Computed values

Q: What does HSE06 hybrid DFT give for Ca4NF5 (space group Immm)?
A: The theoretical band gap is 3.59 eV.

Q: What does HSE06 hybrid DFT give for SrCo2F6 (space group P-31m)?
A: The theoretical band gap is 5.07 eV.